Calculated properties

* gas-phase reaction Al(CH3)Br2 → AlBr + CH3Br: transition-state theory on CCSD(T)//PBE0-D3(BJ) with Lindemann falloff (remark: the same calculation in ωB97M-V missed its lab check on main-group rates) lg(k/s⁻¹) at 300 °C in 100 Pa of N2 -24.6
* P out-diffusion at the Pd(111) surface, phosphorus at 1.7 atoms per nm², moving from its lowest energy minimum at depths of 2.15 to 4.3 Å to its lowest at depths up to 2.15 Å: r2SCAN+rVV10 + harmonic transition-state theory on rescaled rev-vdW-DF2 geometries and vibrations (remark: not checked against measurements) log10 of the rate coefficient in 1/s at 200 °C -12.7, log10 of the rate coefficient in 1/s at 300 °C -8.3, log10 of the rate coefficient in 1/s at 400 °C -5.1
* N migration toward the interior of NiSi at its Ni/Si-terminated (010) facet, cell convention b < a < c, the least tightly bound atom in a 10.4 N/nm² overlayer (6 per cell), the others kept adsorbed, most stable site on the surface → most stable site with depth d ≤ 2.15 Å: RPBE + harmonic transition-state theory on rescaled rev-vdW-DF2 geometries and vibrations (remark: not checked against measurements; a lower route may have been missed; the saddle leads to a state with a displaced host atom) log10 of the rate coefficient in 1/s at 200 °C -3.4, log10 of the rate coefficient in 1/s at 300 °C -0.5, log10 of the rate coefficient in 1/s at 400 °C 1.5
* inward diffusion of F at the Si-terminated IrSi(011) surface, axes b < a < c, 1.3 F atoms/nm², from its most stable site up to 2.15 Å deep to that 2.15 to 4.3 Å deep: BEEF-vdW + harmonic transition-state theory on rescaled rev-vdW-DF2 geometries and vibrations (remark: not checked against measurements; a host atom moved far off its site; a whole plane shifted sideways, so it may depend on the slab's size) log10 of the rate coefficient in 1/s at 200 °C 2.3, log10 of the rate coefficient in 1/s at 300 °C 4.1, log10 of the rate coefficient in 1/s at 400 °C 5.3
* inward diffusion of B at the Mo(100) surface, 1.3 B atoms/nm², from its most stable site on the surface to that up to 2.15 Å deep: rev-vdW-DF2 + harmonic transition-state theory (remark: not checked against measurements; the saddle leads to a state with a displaced host atom) log10 of the rate coefficient in 1/s at 200 °C -9.4, log10 of the rate coefficient in 1/s at 300 °C -5.4, log10 of the rate coefficient in 1/s at 400 °C -2.6
* S diffusing inward at the Si-terminated C49-TiSi2(021) surface, axes a < c < b, 1.2 S atoms/nm², from its most stable site up to 2.37 Å deep to that 2.37 to 4.73 Å deep: RPBE + harmonic transition-state theory on rescaled rev-vdW-DF2 geometries and vibrations (remark: not checked against measurements; the real surface would probably be partly covered by its own adatoms; a host atom moved far off its site; metastable, as a structure with a displaced host atom lies over 1 eV lower) log10 of the rate coefficient in 1/s at 200 °C -16.7, log10 of the rate coefficient in 1/s at 300 °C -11.6, log10 of the rate coefficient in 1/s at 400 °C -8.0
* outward diffusion of F at the Si-terminated tetragonal WSi2(112) surface, the most weakly bound atom of an adsorbed layer of 4.8 F atoms/nm² (4 per cell), with the others left on the surface, from its most stable site 2.15 to 4.3 Å deep to that up to 2.15 Å deep: rev-vdW-DF2 + harmonic transition-state theory (remark: not checked against measurements; metastable, as a structure with a displaced host atom lies lower) log10 of the rate coefficient in 1/s at 200 °C 2.4, log10 of the rate coefficient in 1/s at 300 °C 4.3, log10 of the rate coefficient in 1/s at 400 °C 5.6
* N out-diffusion at the Pt(111) surface, 10.6 at./nm² of adsorbed N (5 per simulation cell), weakest-bound atom migrating from the deeper (2.15–4.3 Å) to the shallower (≤ 2.15 Å) subsurface region, most stable site in each, others as surface spectators: RPBE + harmonic transition-state theory on rescaled rev-vdW-DF2 geometries and vibrations (remark: not checked against measurements) log10 of the rate coefficient in 1/s at 200 °C -4.7, log10 of the rate coefficient in 1/s at 300 °C -1.5, log10 of the rate coefficient in 1/s at 400 °C 0.7
* N in-diffusion at Al-terminated Al3Ti(110), 1.4 N atoms/nm², from the lowest-energy site within 2.15 Å below the surface to the lowest-energy site at a depth of 2.15–5 Å: r2SCAN+rVV10 + harmonic transition-state theory on rescaled rev-vdW-DF2 geometries and vibrations (remark: not checked against measurements) log10 of the rate coefficient in 1/s at 200 °C -5.1, log10 of the rate coefficient in 1/s at 300 °C -2.0, log10 of the rate coefficient in 1/s at 400 °C 0.2
* inward diffusion of F at the Si/Ti-terminated TiSi(210) surface, axes b < c < a, 1.0 F atoms/nm², from its most stable site on the surface to that up to 2.15 Å deep: BEEF-vdW + harmonic transition-state theory on rescaled rev-vdW-DF2 geometries and vibrations (remark: not checked against measurements) log10 of the rate coefficient in 1/s at 200 °C -23.5, log10 of the rate coefficient in 1/s at 300 °C -17.3, log10 of the rate coefficient in 1/s at 400 °C -12.9
* outward hopping of F at the Al termination of NiAl(100), F coverage 4.5 atoms/nm² (3 per cell), most weakly bound atom moving from its most stable subsurface site (depth ≤ 2.15 Å) to its most stable surface site, the rest staying adsorbed: BEEF-vdW + harmonic transition-state theory on rescaled rev-vdW-DF2 geometries and vibrations (remark: not checked against measurements; metastable, as a structure with another adatom moved lies lower; a lower minimum on the inner side makes the barrier from there higher; the saddle leads to a state with another adatom moved) log10 of the rate coefficient in 1/s at 200 °C 5.5, log10 of the rate coefficient in 1/s at 300 °C 6.8, log10 of the rate coefficient in 1/s at 400 °C 7.8
* outward hopping of N at the Si termination of PtSi(011), axis setting b < a < c, 1.3 N atoms nm⁻², from the most stable site in the 2.37–4.73 Å depth window to that in the 0–2.37 Å window: rev-vdW-DF2 + harmonic transition-state theory (remark: not checked against measurements) log10 of the rate coefficient in 1/s at 200 °C 3.6, log10 of the rate coefficient in 1/s at 300 °C 5.3, log10 of the rate coefficient in 1/s at 400 °C 6.5